Calculated properties

The model's 2 Hf atoms bonded to six O in the orthorhombic HfO2 in a stack of o-HfO2(100)/a-Al2O3 heterostructure was studied in PBEsol on HSE06 geometries (remark: atoms' shifts narrowly missed their lab check; one small model of the interface; the frozen core made Hf's shifts 21% too large in test molecules), where its mean initial-state Hf 4f binding-energy shift (relative to the mean line inside the orthorhombic HfO2) equals -0.34 eV, its lowest initial-state Hf 4f binding-energy shift (relative to the mean line inside the orthorhombic HfO2) equals -0.43 eV and its highest initial-state Hf 4f binding-energy shift (relative to the mean line inside the orthorhombic HfO2) equals -0.25 eV.